transition-state theory on optB88-vdW//r2SCAN+rVV10 predicts that the reaction Mo(CO)6 → Mo(CO)5* + CO at a full inhibitor layer of butylphosphonic acid (bound by BuPO3H2 + OH* → PC4H10O3* + H2O; 3.4 per nm²), less one molecule per cell, on amorphous SiO2 with 4.1 OH per 100 Å² of surface (1.45 nm² surface unit cell, gas-phase pressure of 10 Pa) (remark: not checked against measurements; from a constrained structure, not a true saddle; one patch of a glass that a learned potential made; the slab has a lower form; with estimated vibrations) has a log10 of the rate constant of the reaction from the adsorbed state in s⁻¹ (250 °C) of -10.8.

DFT (r2SCAN) gives polar orthorhombic (space group No. 29) HfO2 with Sc on 6.25% of cation sites, compensating V_O on 1.56% and uncompensated V_O on 3.12% of O sites (fully relaxed, single Hf30Sc2O61 SQS) (remark: not checked against measurements) a Hill bulk modulus of 210 GPa and a Hill shear modulus of 106 GPa.